Al4TaZr (space group Imma), same cell size and shape as TiTaAl4 / DFT-LDA / calculated energy gap: 0.00 eV
RhPtO4 (space group Cmmm), +1.5% uniaxial strain along [010] / DFT (PBEsol) / unit cell dimension a: 6.338 Å / b-axis length: 6.472 Å / lattice constant c: 3.113 Å / calculated density: 9.416 g/cm^3 / mean distance to the closest neighbouring atom: 1.969 Å / minimum first-shell coordination distance d_min of Rh: 1.970 Å